Calculated properties

Calculations on orthorhombic AlZnAg5 (No. 63) with r2SCAN yield a real part ε1 of the complex permittivity for 633 nm light of -15 and an ε″(633 nm) of 15.
With r2SCAN, we obtain for tetragonal Al9ZnMg2 (No. 123) a real part ε1 of the complex permittivity for 633 nm light of -49 and an ε″(633 nm) of 41.
With r2SCAN, we obtain for orthorhombic CuPt3Ca3 (No. 63) a real part ε1 of the complex permittivity for 633 nm light of -2.1 and an ε″(633 nm) of 13.
With r2SCAN, we obtain for tetragonal GaRhSc2 (No. 123) a real part ε1 of the complex permittivity for 633 nm light of -0.35 and an ε″(633 nm) of 17.
Calculations on orthorhombic Bi5In (No. 65) with r2SCAN+rVV10 yield a real part ε1 of the complex permittivity for 633 nm light of -27 and an ε″(633 nm) of 25.
Calculations on cubic Co2U (No. 227) with r2SCAN yield a real part ε1 of the complex permittivity for 633 nm light of -4.0 and an ε″(633 nm) of 36.
With r2SCAN, we obtain for rhombohedral GaMn2C (No. 160) a real part ε1 of the complex permittivity for 633 nm light of 7.2 and an ε″(633 nm) of 26.
With r2SCAN, we obtain for La2Cu3Al (P63/mmc) a real part ε1 of the complex permittivity for 633 nm light of -7.0 and an ε″(633 nm) of 27.
Calculations on orthorhombic ZnPtNiCa2 (No. 44) with r2SCAN yield a real part ε1 of the complex permittivity for 633 nm light of -5.0 and an ε″(633 nm) of 13.
With r2SCAN, we obtain for orthorhombic IrLaC2 (No. 38) a real part ε1 of the complex permittivity for 633 nm light of 11 and an ε″(633 nm) of 17.
Calculations on trigonal La3PS2 (No. 164) with r2SCAN+rVV10 yield a real part ε1 of the complex permittivity for 633 nm light of 1.8 and an ε″(633 nm) of 1.4.
With r2SCAN, we obtain for Sc3Al (Pm-3m) a real part ε1 of the complex permittivity for 633 nm light of -7.1 and an ε″(633 nm) of 16.
Calculations on CaInAl (P-6m2) with r2SCAN yield a real part ε1 of the complex permittivity for 633 nm light of -8.0 and an ε″(633 nm) of 27.
With r2SCAN+rVV10, we obtain for Sr2PtAs3 (Fmmm) a real part ε1 of the complex permittivity for 633 nm light of 12 and an ε″(633 nm) of 12.
Calculations on tetragonal Pt9Ti2Sc (No. 123) with r2SCAN yield a real part ε1 of the complex permittivity for 633 nm light of 22 and an ε″(633 nm) of 38.
With r2SCAN, we obtain for orthorhombic V2C (No. 62) a real part ε1 of the complex permittivity for 633 nm light of 4.7 and an ε″(633 nm) of 28.
With r2SCAN, we obtain for RhPt2Ge4 (R-3m) a real part ε1 of the complex permittivity for 633 nm light of -3.5 and an ε″(633 nm) of 12.
Calculations on CaPdPt3B (P6/mmm) with r2SCAN yield a real part ε1 of the complex permittivity for 633 nm light of -5.0 and an ε″(633 nm) of 20.
Calculations on tetragonal MgHo2Ge2 (No. 127) with r2SCAN yield a real part ε1 of the complex permittivity for 633 nm light of 12 and an ε″(633 nm) of 18.
With r2SCAN, we obtain for orthorhombic ZnNa2Si (No. 63) a real part ε1 of the complex permittivity for 633 nm light of 19 and an ε″(633 nm) of 13.
With r2SCAN+rVV10, we obtain for orthorhombic InTe3 (No. 63) a real part ε1 of the complex permittivity for 633 nm light of -8.6 and an ε″(633 nm) of 22.
Calculations on tetragonal AlRu4Hf5 (No. 123) with r2SCAN yield a real part ε1 of the complex permittivity for 633 nm light of 8.3 and an ε″(633 nm) of 24.
Calculations on tetragonal RuNbTi2 (No. 123) with r2SCAN yield a real part ε1 of the complex permittivity for 633 nm light of 5.6 and an ε″(633 nm) of 24.
With r2SCAN+rVV10, we obtain for MgSn4Te5 (R-3m) a real part ε1 of the complex permittivity for 633 nm light of -1.8 and an ε″(633 nm) of 51.
Calculations on orthorhombic Pt4La3Ge4 (No. 71) with r2SCAN yield a real part ε1 of the complex permittivity for 633 nm light of 0.61 and an ε″(633 nm) of 12.
With r2SCAN, we obtain for PdPt2Cu6 (R-3m) a real part ε1 of the complex permittivity for 633 nm light of -7.6 and an ε″(633 nm) of 21.
With r2SCAN, we obtain for orthorhombic Zn3La2Ge6 (No. 63) a real part ε1 of the complex permittivity for 633 nm light of 14 and an ε″(633 nm) of 30.
Calculations on tetragonal Sn3Rh4Sr2Sb (No. 115) with r2SCAN yield a real part ε1 of the complex permittivity for 633 nm light of -6.6 and an ε″(633 nm) of 11.
With r2SCAN, we obtain for Gd7Pd3 (P63mc) a real part ε1 of the complex permittivity for 633 nm light of -4.5 and an ε″(633 nm) of 15.
With r2SCAN, we obtain for tetragonal AuCu2SiSe4 (No. 121) a real part ε1 of the complex permittivity for 633 nm light of 6.5 and an ε″(633 nm) of 0.80.
With r2SCAN, we obtain for tetragonal AlPt2TiCa (No. 119) a real part ε1 of the complex permittivity for 633 nm light of 5.5 and an ε″(633 nm) of 17.
Calculations on orthorhombic Zn5AuCa2 (No. 63) with r2SCAN yield a real part ε1 of the complex permittivity for 633 nm light of -16 and an ε″(633 nm) of 15.